compound, symmetry, method, density [g cm⁻³], cohesive energy E_c [eV/atom], DOS at E_F [per eV per atom]
Nb₃B₃C, #63, DFT (r2SCAN), 7.32, 7.28, 0.22